At the hybrid DFT (HSE06) level, Hf-site Zr next to Hf-site Al in monoclinic hafnium oxide (charge 0, spin 1/2, about C1 symmetry, nucleus: O with 3 Hf at 2.04 to 2.17 Å, 2.74 Å from the atom with the most spin) (remark: a lower, rearranged state exists) shows a ¹⁷O HFC principal value Aii (lowest in magnitude) of -1.63 MHz, a ¹⁷O A-tensor eigenvalue of intermediate magnitude of -1.96 MHz, an oxygen-17 hyperfine interaction tensor eigenvalue farthest from zero of -23.1 MHz and an A_iso^core(¹⁷O) of 5.82 MHz.

According to hybrid DFT (HSE06), O-site N next to Zr-site La in m-zirconia (charge -1, spin 1/2, on the O site with 4 Zr at a mean 2.21 Å, about C1 symmetry, nucleus: O with 2 Zr at 1.98 to 2.07 Å and 1 La at 2.24 Å, 4.49 Å from the atom with the most spin) (remark: this charge is never the stable one) has a ¹⁷O HFC principal value Aii (lowest in magnitude) of -5.37 MHz, a ¹⁷O A-tensor eigenvalue of intermediate magnitude of -5.48 MHz, an oxygen-17 hyperfine interaction tensor eigenvalue farthest from zero of -13.8 MHz and an A_iso^core(¹⁷O) of 2.21 MHz.

According to hybrid DFT (HSE06), O-site F next to O-site F in theta-alumina (charge +1, spin 1/2, on the O site with 3 Al at a mean 1.83 Å and the O site with 3 Al at a mean 1.79 Å, about C1 symmetry, nucleus: O with 3 Al at 1.76 to 1.88 Å, 3.07 Å from the atom with the most spin) (remark: this charge is never the stable one) has a ¹⁷O HFC principal value Aii (lowest in magnitude) of -28.0 MHz, a ¹⁷O A-tensor eigenvalue of intermediate magnitude of -28.1 MHz, an oxygen-17 hyperfine interaction tensor eigenvalue farthest from zero of -40.9 MHz and an A_iso^core(¹⁷O) of 2.84 MHz.